| Crystal | Space group | System | observed | Method | Remark | Result |
|---|---|---|---|---|---|---|
| ordered Ge₀.₅Sn₀.₅O₂ | #65 | +1.5% uniaxial strain along [010] | - | GGA-PBEsol | without LO-TO splitting | ω_max(Γ) 758 cm-1 |
| Au₃In | #221 | - | - | GGA-PBEsol | doubtful | average Fermi velocity 11.63 10⁵ m/s |
| HfSn₃O₈ | #65 | at 3 GPa | - | r²SCAN | - | orientationally averaged effective hole mass (harmonic average) 0.980 mₑ |
| VNbO₄ | #65 | -2% biaxial strain in the (100) plane | - | AM05 | - | net magnetic moment μ 0.3 Bohr magnetons per atom |
| wurtzite GaAs | P63mc | - | GaAs (phase not stated): shear modulus = 46.6 GPa (isotropic average); GaAs (zincblende, F-43m): Young's modulus = 120.4 GPa (isotropic polycrystal average) | BLYP | - | GH 36.33 GPa; Hill Young's modulus EH 87.99 GPa; energy relative to zinc blende 13.63 meV atom⁻¹ |
| Cs2PdF6 | Fm-3m | +2% uniaxial strain along [111], other dimensions held | - | HSE06@PBE | - | calculated Eg 4.5 eV |
| La4InSnSi4 | P4/m | - | - | SevenNet-0 (machine-learned potential) | - | GH 21.83 GPa; Hill Young's modulus EH 58.41 GPa; c11 69.72 GPa; c12 47.54 GPa; c13 54.31 GPa; c33 104.1 GPa |
| ScZnAlO₄ | #160 | -2% biaxial strain in the (0001) plane | - | rigid-ion Morse (force field) | - | lowest optical-branch frequency at the BZ center (negative for an imaginary mode) 123.5 cm-1 |